Calculated properties

r²SCAN predicts that the (110) surface of TiGeO4 in C2/m (7.0 Å film) has a specific surface energy of 0.69 J m⁻².
PET-OMat-S (machine-learned potential) predicts that ordered In₀.₂Ga₀.₈P in No. 160 has a VRH shear modulus G of 43.80 GPa, a Young's modulus E in the Hill approximation of 109.0 GPa, an elastic constant C11 of 134.6 GPa, an elastic constant C12 of 41.50 GPa, an elastic constant C13 of 34.38 GPa and an elastic constant C33 of 151.8 GPa.
r²SCAN+rVV10 predicts that the (110) PdNb surface in No. 123 (film thickness 7.9 Å) has a density of states N(E) averaged over approximately E_F ± 0.2 eV of 1.044 states/eV per atom.
AM05 predicts that a neutral In-on-La antisite in La3RhIn3Si2 in P31m (27-atom cell) (remark: doubtful: the average over energy may be far from the value at the Fermi level itself, and can even change the other way) has a density of states N(E) averaged over approximately E_F ± 0.4 eV of 0.466 states/eV per atom.